HfF4(100) with one added HfF4 unit, ligand transfer F* + HCl → Cl* + HF, which hands Cl to the added Hf atom (originally bonded to 6 F), 1.52 nm² cell
functional: RPBE//r2SCAN+rVV10
remark: r2SCAN+rVV10 missed its lab check on barriers; a more strongly bound state lies off this path
max_(i<j) (Ej − Ei) along the reaction path, including desorption: 0.43 eV